{"compound": "CsPmGeBr6", "space_group": "P312", "method": "r²SCAN+rVV10 shifted to the HSE06 gap", "remark": "4f levels left out", "direct optical absorption onset E_onset at 1 μm⁻¹ [eV]": 4.28, "calculated E_onset − Eg [eV]": 0.02, "direct optical absorption onset E_onset at 10 μm⁻¹ [eV]": 4.33, "direct-transition absorption coefficient α(589 nm) [per μm]": 0.00, "limiting efficiency of a 0.5-micrometre-thick solar cell based on the direct absorption spectrum [%]": 0.0}
{"compound": "hexagonal K3Ta3Si2O13", "space_group": "P-62m", "method": "r²SCAN shifted to the HSE06 gap", "direct optical absorption onset E_onset at 1 μm⁻¹ [eV]": 5.17, "calculated E_onset − Eg [eV]": 0.56, "direct optical absorption onset E_onset at 10 μm⁻¹ [eV]": 5.41, "direct-transition absorption coefficient α(589 nm) [per μm]": 0.00, "limiting efficiency of a 0.5-micrometre-thick solar cell based on the direct absorption spectrum [%]": 0.0}
{"compound": "monoclinic C12H19BiN2O4S", "space_group": "Pc", "method": "r²SCAN shifted to the HSE06 gap+SOC", "direct optical absorption onset E_onset at 1 μm⁻¹ [eV]": 4.82, "calculated E_onset − Eg [eV]": 0.06, "direct optical absorption onset E_onset at 10 μm⁻¹ [eV]": 4.85, "direct-transition absorption coefficient α(589 nm) [per μm]": 0.00, "limiting efficiency of a 0.5-micrometre-thick solar cell based on the direct absorption spectrum [%]": 0.0}
{"compound": "trigonal RbLiReBr6", "space_group": "P-31c", "method": "r²SCAN+rVV10 shifted to the HSE06 gap", "direct optical absorption onset E_onset at 1 μm⁻¹ [eV]": 2.97, "calculated E_onset − Eg [eV]": 0.12, "direct optical absorption onset E_onset at 10 μm⁻¹ [eV]": 3.74, "direct-transition absorption coefficient α(589 nm) [per μm]": 0.00, "limiting efficiency of a 0.5-micrometre-thick solar cell based on the direct absorption spectrum [%]": 3.9}